Calculated properties

Vanadium replacing boron in cubic BN (charge 0, spin 1, about Td symmetry, nucleus: V with 4 N at 1.83 Å, part of the defect and with the most spin) was studied in DD-PBE0 on HSE06 geometries (remark: not checked against measurements), where its ⁵¹V quadrupolar coupling constant equals 0.00 MHz.

Vanadium replacing silicon neighboring hydrogen at an interstitial site in 4H-SiC (4H polytype, charge -2, spin 1, on the quasi-cubic site of Si, about Cs symmetry, nucleus: V with 1 H at 1.70 Å and 4 C at 2.05 to 2.10 Å, part of the defect and with the most spin) was studied in HSE (remark: not checked against measurements), where its ⁵¹V quadrupolar coupling constant equals 7.51 MHz and its quadrupolar asymmetry parameter η$_Q$ equals 0.20.